single Li atom on unsupported pristine trigonal-prismatic (1H) monolayer MoS2 at 4% equibiaxial tensile strain by RPBE on r²SCAN+rVV10 geometries (remark: not checked against measurements; assumes that the spin changes freely) => barrier to pass through the sheet from where it lands 3.54 eV